Computed values

Crystal; Symmetry; Functional; Result
C₁₂H₁₃CuN₃O₆; P1̄; r2SCAN+rVV10 shifted to the HSE06 gap; "long-wavelength refractive index 1.92; ε_inf 3.67; real refractive index (589 nm) 2.14; long-wavelength birefringence 0.684; birefringence at a wavelength of 589 nm 1.097; direct optical absorption onset E_onset at 1 μm⁻¹ 2.55 eV"
CaBiO₃; R3̄; HSE06; computed band-gap energy 0.00 eV
YPt₂B₂; C2/c; r²SCAN; computed band-gap energy 0.00 eV
Zr₂Co₃Zn; R3̄m; r²SCAN; "mean Bader charge on zirconium atoms 1.33 e; mean Bader charge on cobalt atoms -0.69 e; mean Bader charge on zinc atoms -0.58 e"
Sr7ZrN6; Pbcn; HSE06; computed band-gap energy 1.95 eV
Li₂SiAs₂; Ibam; r²SCAN; "mean Bader charge on lithium atoms 0.88 e; mean Bader charge on silicon atoms 1.20 e; mean Bader charge on arsenic atoms -1.49 e"
Ba₂Rh₅Sb₄; Fmmm; r²SCAN; "Rh–Sb nearest-neighbor distance 2.61 angstrom; Ba–Sb nearest-neighbor distance 3.51 angstrom"
Ca₂MnPtO₆; C2/m; r2SCAN+U; bulk modulus K 183 GPa
Y3Te2Se; C2/m; r2SCAN+rVV10; Fermi-level density of states 0.38 per eV per atom
Pt₂As; C2/m; r²SCAN; Fermi-level density of states 0.30 per eV per atom
Cu₁₂Al₃Si; P4/mmm; r²SCAN; "reflection dip wavelength λ_dip 520 nm; minimum reflectance of the dip 46 %"
Sr₂MnNbO₆; I4/m; r2SCAN+U; computed band-gap energy 0.33 eV
vacancy-ordered double perovskite Cs₂HfBr₆; -; r2SCAN+rVV10; CBM effective mass 1.80 mₑ
Rb₂Na₂ZrTe₄; C222; r2SCAN+rVV10; "avg. Bader vol. (Rb) 34.1 Å^3; avg. Bader vol. (Na) 10.4 Å^3; avg. Bader vol. (Zr) 18.2 Å^3; avg. Bader vol. (Te) 63.3 Å^3"
SrCuSF; P4/nmm; r²SCAN; "EFG tensor eigenvalue Vzz for F 1.56 ×10²¹ V/m²; η of the EFG at F 0.00"
Ba₂CuMoO₆; C2/m; r²SCAN; "G 46.8 GPa; Young's modulus of elasticity 123 GPa; Poisson coefficient 0.31; density 6.39 g/cm^3; bulk modulus 109 GPa; universal anisotropy index A^U 0.74"
C₉H₁₄Cl₂OTi; P2₁; r2SCAN+rVV10; CBM effective mass 30.00 mₑ
Bi₃TiTaO₉; P2₁; r2SCAN with spin–orbit coupling; "energy separation of the spin-split valence bands 7 meV; conduction-electron spin splitting 97 meV; spin-splitting coefficient αCB 0.48 eV Å"
TiW5Cr6; Immm; r²SCAN; "stiffness matrix element C44 96.0 GPa; stiffness matrix element C55 169 GPa; stiffness matrix element C66 94.2 GPa"
Ti₆Pd₅Ge; Cmmm; r²SCAN; net magnetic moment μ 0.00 μB/atom
La₂Au₄Zn₃Al; P4̄m2; r²SCAN; volume per atom 20.7 Å^3/atom
Rh₂CdGa; P4/mmm; r²SCAN; "ε″ (interband, 0.5 eV) 22; ε″ (interband, 0.75 eV) 17; ε″ (interband, 1 eV) 18; ε″ (interband, 1.25 eV) 19; ε″ (interband, 1.5 eV) 20; ε″ (interband, 2 eV) 18"
ScCuAg; P4/mmm; r²SCAN; volume per atom 16.7 Å^3/atom
MgPd₆Ag₃; P2₁/m; r²SCAN; "mean Bader charge on magnesium atoms 1.60 e; mean Bader charge on palladium atoms -0.33 e; mean Bader charge on silver atoms 0.13 e"
LaSbO; C2/m; r²SCAN; "per-atom electron population of the occupied La(5d) states 1.4; band center ε_5d − EF of occupied La states -4.69 eV; per-atom electron population of the occupied La(4f) states 0.2; band center ε_4f − EF of occupied La states -4.05 eV; per-atom electron population of the occupied Sb(5s) states 1.7; band center ε_5s − EF of occupied Sb states -9.55 eV"
Sr₅Bi₃O₁₂; P1̄; r²SCAN; "per-atom electron population of the occupied Bi(6s) states 1.1; band center ε_6s − EF of occupied Bi states -9.48 eV; per-atom electron population of the occupied Bi(6p) states 1.2; band center ε_6p − EF of occupied Bi states -4.60 eV; per-atom electron population of the occupied O(2p) states 5.1; band center ε_2p − EF of occupied O states -2.60 eV"
Ir2NbGa; P4/mmm; r²SCAN; "unscreened Drude plasma frequency ħω_p 6.73 eV; lowest unscreened intraband plasma energy over electric-field directions 6.57 eV; energy of the lowest plasmon mode 23.34 eV; fraction of incident sunlight absorbed by an opaque specimen 42 %; luminous transmittance of a 10 nm thick film 18 %; width of the hyperbolic region 0.00 eV"
YNiIn2; Cmcm; r²SCAN; "unscreened Drude plasma frequency ħω_p 3.75 eV; lowest unscreened intraband plasma energy over electric-field directions 3.20 eV; energy of the lowest plasmon mode 12.68 eV; −ε1/ε2 at 633 nm 0.02; fraction of incident sunlight absorbed by an opaque specimen 45 %; luminous transmittance of a 10 nm thick film 27 %"
LaFeHf2N4; Cmcm; r²SCAN; "mean Bader charge on lanthanum atoms 1.77 e; mean Bader charge on iron atoms 0.80 e; mean Bader charge on hafnium atoms 2.28 e; mean Bader charge on nitrogen atoms -1.78 e"
BiNiIrO₆; P4₂nm; r2SCAN+U; "electron eff. mass (ab plane) 0.71 mₑ; conduction-band effective mass along c 0.51 mₑ"
CsBiBrF₃; C2/m; r²SCAN; "per-atom electron population of the occupied Cs(5p) states 6.0; cesium 5p band centre (filled states only, valence band top at zero) -6.17 eV; per-atom electron population of the occupied Bi(6s) states 1.8; bismuth 6s band centre (filled states only, valence band top at zero) -8.07 eV; per-atom electron population of the occupied Bi(6p) states 1.2; bismuth 6p band centre (filled states only, valence band top at zero) -3.63 eV"
Y₃Ru₄Ga₄; Immm; r²SCAN; "avg. Bader vol. (Y) 15.1 Å^3; avg. Bader vol. (Ru) 21.8 Å^3; avg. Bader vol. (Ga) 17.7 Å^3"